Relaxed structures from a DFT study of the reaction In(CH3)3(g) → In(CH3)2* + CH3* (dissociative adsorption) at the two atoms of one dimer (bare As and bare As) on clean InAs(001)-β2(2×4)

They can include metastable forms and reference structures, such as a clean host or a free molecule. Learned potentials proposed many of the starting structures, and made any amorphous part.

A slab (As56C3H33In45), relaxed in r2SCAN+rVV10 with the first 56 atoms held:
137
Lattice="17.2042 0 0 0 17.2042 0 0 0 27.5" pbc="T T F"
H 0.987 0 6
H 3.314 0 6
H 7.615 0 6
H 9.589 0 6
H 11.916 0 6
H 16.217 0 6
H 3.314 4.301 6
H 5.288 4.301 6
H 7.615 4.301 6
H 11.916 4.301 6
H 13.89 4.301 6
H 16.217 4.301 6
H 0.987 8.602 6
H 3.314 8.602 6
H 7.615 8.602 6
H 9.589 8.602 6
H 11.916 8.602 6
H 16.217 8.602 6
H 3.314 12.903 6
H 5.288 12.903 6
H 7.615 12.903 6
H 11.916 12.903 6
H 13.89 12.903 6
H 16.217 12.903 6
As 2.15 0 6.994
As 6.452 0 6.994
As 10.753 0 6.994
As 15.054 0 6.994
As 2.15 4.301 6.994
As 6.452 4.301 6.994
As 10.753 4.301 6.994
As 15.054 4.301 6.994
As 2.15 8.602 6.994
As 6.452 8.602 6.994
As 10.753 8.602 6.994
As 15.054 8.602 6.994
As 2.15 12.903 6.994
As 6.452 12.903 6.994
As 10.753 12.903 6.994
As 15.054 12.903 6.994
In 2.15 2.15 8.514
In 6.452 2.15 8.514
In 10.753 2.15 8.514
In 15.054 2.15 8.514
In 2.15 6.452 8.514
In 6.452 6.452 8.514
In 10.753 6.452 8.514
In 15.054 6.452 8.514
In 2.15 10.753 8.514
In 6.452 10.753 8.514
In 10.753 10.753 8.514
In 15.054 10.753 8.514
In 2.15 15.054 8.514
In 6.452 15.054 8.514
In 10.753 15.054 8.514
In 15.054 15.054 8.514
As 12.895 2.109 9.972
As 4.326 2.174 10.028
As 0.049 2.251 9.964
As 8.621 2.251 10.024
As 8.622 6.35 10.025
As 4.325 6.418 10.026
As 12.895 10.71 9.971
As 4.325 10.78 10.026
As 0.049 10.857 9.964
As 8.621 10.857 10.019
As 4.325 15.029 10.026
As 8.621 14.959 10.021
As 12.97 6.443 10.137
As 17.192 6.414 10.127
As 17.192 15.016 10.128
As 12.97 15.051 10.136
In 8.696 0.001 11.375
In 8.698 8.606 11.361
In 4.388 -0.001 11.47
In 16.981 0.122 11.475
In 4.378 8.598 11.457
In 16.979 8.726 11.469
In 13.324 0.077 11.566
In 13.165 4.18 11.6
In 4.433 4.296 11.632
In 13.333 8.674 11.558
In 13.172 12.786 11.592
In 4.43 12.906 11.626
In 17.135 4.227 11.696
In 8.673 4.299 11.705
In 17.138 12.832 11.701
In 8.671 12.908 11.694
As 2.097 0.001 12.844
As 2.092 8.61 12.838
As 6.563 8.596 12.844
As 10.95 8.599 12.804
As 10.946 17.198 12.816
As 6.567 17.183 12.865
As 2.249 4.292 13.2
As 10.881 4.294 13.22
As 2.255 12.904 13.208
As 10.883 12.92 13.198
As 15.177 0.914 13.262
As 15.121 3.416 13.254
As 6.533 4.295 13.325
As 15.177 9.516 13.26
As 15.12 12.018 13.253
As 6.532 12.915 13.31
In 2.893 1.984 14.336
In 10.198 1.983 14.328
In 2.886 6.61 14.31
In 10.197 6.61 14.315
In 2.88 10.591 14.339
In 10.254 10.613 14.305
In 2.901 15.217 14.333
In 10.202 15.216 14.352
In 6.542 6.689 14.649
In 6.495 10.527 14.622
In 6.551 1.9 14.655
In 6.554 15.286 14.698
As 8.618 9.812 16.143
As 4.448 7.347 16.234
As 4.451 9.828 16.249
As 4.46 1.246 16.252
As 8.643 1.254 16.258
As 8.641 7.339 16.258
As 4.455 15.965 16.263
As 8.65 15.977 16.279
H 6.998 12.959 16.422
H 10.472 12.93 16.48
C 10.572 12.662 17.536
C 6.886 12.798 17.499
H 11.396 11.954 17.641
H 5.986 12.206 17.675
H 6.761 13.776 17.971
H 10.824 13.572 18.086
In 8.69 11.816 18.277
H 7.764 9.935 20.048
C 8.596 10.637 20.092
H 9.52 10.081 20.249
H 8.441 11.296 20.948

A slab (As56C3H33In45), relaxed in r2SCAN+rVV10 with the first 56 atoms held:
137
Lattice="17.2042 0 0 0 17.2042 0 0 0 27.5" pbc="T T F"
H 0.987 0 6
H 3.314 0 6
H 7.615 0 6
H 9.589 0 6
H 11.916 0 6
H 16.217 0 6
H 3.314 4.301 6
H 5.288 4.301 6
H 7.615 4.301 6
H 11.916 4.301 6
H 13.89 4.301 6
H 16.217 4.301 6
H 0.987 8.602 6
H 3.314 8.602 6
H 7.615 8.602 6
H 9.589 8.602 6
H 11.916 8.602 6
H 16.217 8.602 6
H 3.314 12.903 6
H 5.288 12.903 6
H 7.615 12.903 6
H 11.916 12.903 6
H 13.89 12.903 6
H 16.217 12.903 6
As 2.15 0 6.994
As 6.452 0 6.994
As 10.753 0 6.994
As 15.054 0 6.994
As 2.15 4.301 6.994
As 6.452 4.301 6.994
As 10.753 4.301 6.994
As 15.054 4.301 6.994
As 2.15 8.602 6.994
As 6.452 8.602 6.994
As 10.753 8.602 6.994
As 15.054 8.602 6.994
As 2.15 12.903 6.994
As 6.452 12.903 6.994
As 10.753 12.903 6.994
As 15.054 12.903 6.994
In 2.15 2.15 8.514
In 6.452 2.15 8.514
In 10.753 2.15 8.514
In 15.054 2.15 8.514
In 2.15 6.452 8.514
In 6.452 6.452 8.514
In 10.753 6.452 8.514
In 15.054 6.452 8.514
In 2.15 10.753 8.514
In 6.452 10.753 8.514
In 10.753 10.753 8.514
In 15.054 10.753 8.514
In 2.15 15.054 8.514
In 6.452 15.054 8.514
In 10.753 15.054 8.514
In 15.054 15.054 8.514
As 12.895 2.108 9.971
As 4.327 2.173 10.029
As 8.62 2.249 10.024
As 0.049 2.252 9.964
As 8.622 6.348 10.022
As 4.324 6.416 10.024
As 12.894 10.715 9.973
As 4.324 10.779 10.025
As 0.049 10.858 9.964
As 8.622 10.861 10.022
As 4.324 15.032 10.025
As 8.623 14.958 10.022
As 12.97 6.445 10.135
As 17.192 6.414 10.128
As 17.192 15.017 10.129
As 12.97 15.051 10.137
In 8.689 0 11.378
In 8.694 8.605 11.356
In 4.394 -0.001 11.475
In 16.984 0.124 11.475
In 4.372 8.596 11.455
In 16.98 8.726 11.47
In 13.324 0.077 11.566
In 13.169 4.181 11.596
In 4.432 4.295 11.631
In 13.332 8.676 11.555
In 13.173 12.789 11.597
In 4.431 12.908 11.623
In 17.138 4.228 11.698
In 8.67 4.298 11.702
In 17.141 12.832 11.701
In 8.668 12.912 11.701
As 2.099 0.003 12.844
As 2.091 8.611 12.841
As 6.559 8.58 12.836
As 10.948 8.6 12.797
As 10.943 17.201 12.813
As 6.567 17.157 12.878
As 2.252 4.294 13.204
As 10.885 4.298 13.206
As 2.257 12.904 13.207
As 10.881 12.932 13.217
As 15.178 0.914 13.261
As 15.122 3.416 13.252
As 6.531 4.289 13.323
As 15.176 9.515 13.259
As 15.122 12.017 13.254
As 6.528 12.913 13.31
In 2.897 1.985 14.339
In 10.205 1.993 14.321
In 2.89 6.612 14.315
In 10.2 6.608 14.307
In 2.888 10.592 14.339
In 10.254 10.613 14.295
In 2.9 15.219 14.332
In 10.184 15.234 14.358
In 6.553 1.891 14.649
In 6.499 10.518 14.602
In 6.541 6.681 14.651
In 6.553 15.265 14.733
As 8.621 9.792 16.121
As 8.644 7.325 16.25
As 4.452 7.351 16.239
As 4.463 9.832 16.248
As 4.465 1.246 16.254
As 8.652 1.285 16.255
As 4.444 15.966 16.27
As 8.649 16.01 16.295
H 7.641 13.073 16.37
H 6.049 12.497 16.941
C 7.033 12.854 17.254
H 6.905 13.782 17.817
H 10.579 12.54 17.972
In 8.14 11.383 18.479
C 10.18 12.043 18.858
H 10.83 11.207 19.117
H 6.089 9.683 19.167
H 7.633 8.95 19.64
C 7.063 9.88 19.617
H 10.2 12.76 19.681
H 6.912 10.214 20.644

A slab (As56C3H33In45), relaxed in r2SCAN+rVV10 with the first 56 atoms held:
137
Lattice="17.2042 0 0 0 17.2042 0 0 0 27.5" pbc="T T F"
H 0.987 0 6
H 3.314 0 6
H 7.615 0 6
H 9.589 0 6
H 11.916 0 6
H 16.217 0 6
H 3.314 4.301 6
H 5.288 4.301 6
H 7.615 4.301 6
H 11.916 4.301 6
H 13.89 4.301 6
H 16.217 4.301 6
H 0.987 8.602 6
H 3.314 8.602 6
H 7.615 8.602 6
H 9.589 8.602 6
H 11.916 8.602 6
H 16.217 8.602 6
H 3.314 12.903 6
H 5.288 12.903 6
H 7.615 12.903 6
H 11.916 12.903 6
H 13.89 12.903 6
H 16.217 12.903 6
As 2.15 0 6.994
As 6.452 0 6.994
As 10.753 0 6.994
As 15.054 0 6.994
As 2.15 4.301 6.994
As 6.452 4.301 6.994
As 10.753 4.301 6.994
As 15.054 4.301 6.994
As 2.15 8.602 6.994
As 6.452 8.602 6.994
As 10.753 8.602 6.994
As 15.054 8.602 6.994
As 2.15 12.903 6.994
As 6.452 12.903 6.994
As 10.753 12.903 6.994
As 15.054 12.903 6.994
In 2.15 2.15 8.514
In 6.452 2.15 8.514
In 10.753 2.15 8.514
In 15.054 2.15 8.514
In 2.15 6.452 8.514
In 6.452 6.452 8.514
In 10.753 6.452 8.514
In 15.054 6.452 8.514
In 2.15 10.753 8.514
In 6.452 10.753 8.514
In 10.753 10.753 8.514
In 15.054 10.753 8.514
In 2.15 15.054 8.514
In 6.452 15.054 8.514
In 10.753 15.054 8.514
In 15.054 15.054 8.514
As 12.897 2.115 9.969
As 4.324 2.175 10.025
As 0.048 2.253 9.964
As 8.62 2.269 10.025
As 8.619 6.337 10.018
As 4.326 6.422 10.031
As 12.899 10.718 9.961
As 4.323 10.786 10.022
As 8.622 10.821 10.031
As 0.049 10.858 9.963
As 8.62 14.948 10.023
As 4.325 15.029 10.029
As 12.97 6.442 10.144
As 17.192 6.415 10.128
As 17.193 15.02 10.13
As 12.972 15.052 10.133
In 8.702 0.008 11.348
In 8.735 8.561 11.387
In 4.382 0.001 11.467
In 16.971 0.127 11.475
In 4.379 8.608 11.453
In 16.959 8.728 11.464
In 13.329 0.08 11.554
In 13.107 4.168 11.631
In 4.422 4.293 11.629
In 13.295 8.693 11.564
In 13.175 12.787 11.584
In 4.428 12.906 11.629
In 17.111 4.228 11.694
In 8.707 4.317 11.723
In 17.13 12.833 11.696
In 8.68 12.886 11.687
As 2.093 0.012 12.843
As 6.572 -0.002 12.846
As 2.084 8.623 12.825
As 6.569 8.621 12.836
As 10.956 8.564 12.823
As 10.948 17.198 12.791
As 2.237 4.291 13.198
As 10.866 4.31 13.24
As 2.249 12.908 13.205
As 10.897 12.903 13.19
As 15.171 0.917 13.265
As 15.107 3.42 13.254
As 6.536 4.265 13.31
As 15.167 9.514 13.257
As 15.118 12.017 13.252
As 6.534 12.903 13.312
In 2.9 1.988 14.337
In 10.23 1.985 14.31
In 2.835 6.618 14.302
In 2.885 10.596 14.328
In 10.238 10.594 14.277
In 2.897 15.224 14.318
In 10.199 15.206 14.288
In 10.846 6.639 14.618
In 6.404 6.656 14.552
In 6.533 10.523 14.645
In 6.552 15.289 14.642
In 6.57 1.883 14.672
H 13.415 6.47 15.586
As 8.604 7.463 15.889
C 12.457 6.582 16.096
As 8.678 1.199 16.244
As 4.412 7.349 16.225
As 4.45 9.832 16.241
As 8.657 9.911 16.221
As 8.654 15.924 16.23
As 4.463 15.957 16.24
As 4.468 1.236 16.253
H 12.475 7.509 16.672
H 12.334 5.73 16.77
H 8.557 4.071 17.446
H 10.324 3.988 17.479
C 9.444 4.358 18.009
In 9.559 6.508 18.119
H 9.412 3.896 18.994
H 10.547 8.87 19.024
C 10.377 7.916 19.518
H 11.312 7.535 19.926
H 9.669 8.062 20.335
